Calculated properties

crystal, symmetry, system, functional, remark, result
Na2O6IBr, Cm, -, MACE-MPA-0 (machine-learned potential), -, average volume per atom 22.3 Å3/atom
corundum-type indium(III) oxide, -, "+2% biaxial strain in the (11-20) plane, other dimensions held", PET-OMat-S+D3(BJ) (machine-learned potential), -, strain-induced change in total energy 10.36 meV/atom; mean in-plane normal stress in the tension-positive convention 6.072 GPa
NaLiNb2O6, R3, at 1.5 GPa, DFT (PBEsol), -, average volume per atom 11.2 Å3/atom
Pb2SnTiO6, P4/mmm, -, DFT (PBE), -, hole effective mass (harmonic mean over directions) 1.533 m_e
mercurous oxide (Hg2O), Pn-3m, -, AM05, -, average volume per atom 22.4 Å3/atom
PbSrHfSnO6, Pmmm, -, DFT (PBE), -, lowest optical phonon frequency at Γ (imaginary shown as negative) -146.8 cm^-1
ordered Ge0.75Si0.25, P3m1, -, AM05, -, average volume per atom 22.3 Å3/atom
K4RuIrO6, C2, -, DFT (PBE), -, E_f -1.10 eV per atom
SnBi2Sb2Te7, P-3m1, at 0.5 GPa, PBE+D3(BJ), -, relative volume variation -1.158 %
zinc-blende Si0.5Ge0.5, F-43m, -0.75% biaxial strain in the (001) plane, DFT (PBEsol), -, strain-induced change in total energy 1.217 meV/atom; mean in-plane normal stress in the tension-positive convention -1.169 GPa
Ru3Co2Al5, P2/m, +0.5% uniaxial strain along [100], DFT (PBE), -, a-axis length 6.613 angstrom; unit cell dimension b 2.959 angstrom; c lattice constant 6.580 angstrom; density 7.171 g/cc; mean distance to the closest neighbouring atom 2.528 angstrom; shortest bond length from Al to its first coordination sphere 2.507 angstrom
GaVS4, Cmmm, -, PET-MAD-S 1.6 (machine-learned potential), -, lowest optical phonon frequency at Γ (imaginary shown as negative) -127.0 cm^-1
LiRhAl2, Fm-3m, "+2% biaxial strain in the (001) plane, other dimensions held", DFT (PBEsol), -, mean distance to the closest neighbouring atom 2.625 angstrom; shortest bond length from Rh to its first coordination sphere 2.625 angstrom; longest Rh–neighbour distance in the first coordination sphere 2.625 angstrom
MgCdZn2S4, Pm, -, DFT (PBE), doubtful, hole effective mass (harmonic mean over directions) 0.441 m_e
InGaAl3N5, R3m, -, MACE-MPA-0 (machine-learned potential), -, lowest optical phonon frequency at Γ (imaginary shown as negative) 75.79 cm^-1
KH2PO3Te, Cm, -, DFT (PBEsol), -, a-axis length 6.662 angstrom; unit cell dimension b 6.381 angstrom; c lattice constant 6.430 angstrom; density 3.162 g/cc; mean distance to the closest neighbouring atom 1.568 angstrom; angle β between the conventional lattice vectors a and c 107.9 °
Mg2ZnS3, P-3m1, -, MACE-MPA-0+D3(BJ) (machine-learned potential), -, E_f -1.27 eV per atom
In2GaSb3, Imm2, -, DFT (r2SCAN), -, average volume per atom 33.0 Å3/atom
indium bismuthide (InBi), P4/nmm, -, DFT (PBE), -, electronic density of states near the Fermi level (within about 0.2 eV) 0.280 states/eV per atom
SbVBi2I2, P-6m2, -, PBE+D3(BJ), -, electronic density of states near the Fermi level (within about 0.2 eV) 0.833 states/eV per atom; degree of spin polarisation around EF -5.53 %; max. atomic spin moment ms 1.931 Bohr magnetons
PbSrZr2O6, P4/mmm, on the lattice of BaSrZr2O6, BLYP, -, calculated minimum direct energy gap 2.979 eV
niobium subcarbide (Nb2C), P-3m1, +1.6% biaxial strain in the (0001) plane, DFT (r2SCAN), -, electronic density of states near the Fermi level (within about 0.2 eV) 0.367 states/eV per atom
ordered Sn0.125Si0.375Ge0.5, Cm, -1.5% biaxial strain in the (100) plane, DFT (r2SCAN), -, longest Ge–neighbour distance in the first coordination sphere 2.588 angstrom; ε⊥ (normal to the (100) plane) 0.465 %
Y2Sc2AlInSb6, P2/m, -, MACE-MPA-0 (machine-learned potential), -, average volume per atom 27.5 Å3/atom